Computed values

1. trigonal TiPt (space group P-3m1, trigonal): r2SCAN largest site-resolved magnetic moment 0.87 μ_B, magnetization 0.00 T, magnitude of the spin polarization at the Fermi level 0.00 %, energy by which FM order is favored over the best competing order -28.9 meV per magnetic atom